the pristine monoclinic HfO2(-111) slab after adding 5.3 HF per nm² as adsorbate (1.31 nm² surface cell) was studied in r²SCAN+rVV10 (remark: a rebuilt layer, which a real surface needn't reach), where its vacuum level shift relative to the unmodified surface, referenced to the electrostatic potential deep in the slab equals -0.04 eV.
Si(110) with a full top-site H termination (one H per top Si atom) after adsorbing 3.2 HCl per nm² (1.25 nm² surface cell) was studied in r²SCAN+rVV10 (remark: a rebuilt layer, which a real surface needn't reach; this method missed its lab check on level shifts), where its vacuum level shift relative to the unmodified surface, referenced to the electrostatic potential deep in the slab equals 0.46 eV.